crystal & system & theory & remark & result \\
\hline
bare Mo(110) surface & reaction [O]* + Mo(CO)6 → [O]Mo(CO)5* + CO at a full inhibitor layer of CF3COOH (bound by CF3COOH → C2OF3* + O* + ½ H2; 3.9 per nm²), less one molecule per cell,, simulation cell cross-section 1.54 nm² & optB88-vdW//r2SCAN+rVV10 & not checked against measurements & ΔE, separated reactants → adsorbed products 0.08 eV; energy of the separated products relative to the separated reactants 0.68 eV \\
scission of surface-bound CH$_{2}$OH into surface-bound CH$_{2}$ and OH on Co(0001) & - & optB88-vdW//rev-vdW-DF2 & not checked against measurements & reaction energy E$_{rxn}$, non-interacting separate adsorbates -0.90 eV \\
the reaction Al(N(CH3)2)3* → Al(N(CH3)2)2* + N(CH3)2* on Al-terminated RuAl(100) & - & r2SCAN+rVV10//rev-vdW-DF2 & this method puts whole depositions too far uphill & reaction energy E$_{rxn}$, non-interacting separate adsorbates 0.52 eV \\
silicon-rich hydrogenated amorphous silicon nitride (SiN:H) with 13% H (modelled as Si52N56H16) & reaction Si-Si + HF → Si-F + H-Si of one molecule with one Si-Si bond, lowest found in a search over such bonds & PBE0-D3(BJ) on r2SCAN+rVV10 geometries & the same calculation in r2SCAN+rVV10 missed its lab check on reaction energies; the glass is a bond-switching model & reaction energy relative to the gas-phase molecule and the pristine glass (negative = exothermic) -1.59 eV \\